Calculated properties

Compound	Symmetry	System	Functional	Remark	Result
Pt4Ru	Immm	-	PBEsol	-	ΔEf 0.00 eV/atom
CdZnTe2	P3m1	neutral Zn-on-Te antisite (next to 1 Cd and 3 Zn), 36-atom cell	r²SCANh	doubtful	calculated maximum gap around the Fermi energy 0.918 eV
CoFeO4	P2/m	2D slab, 1 monolayer	LDA	-	vacuum work function 7.82 eV
α-PtO2	P-3m1	sheet, 1 layer	r²SCAN+D3(BJ)	-	ionization potential (IP) 7.33 eV